Calculated properties

Within DFT (r2SCAN), Mo3Co3Al2 [R32] (at 4 gigapascals) is found to have an atomic volume of 13.0 A^3/atom.
Within DFT (r2SCAN), CoNiIn2 [P4/mmm] is found to have an atomic volume of 15.2 A^3/atom.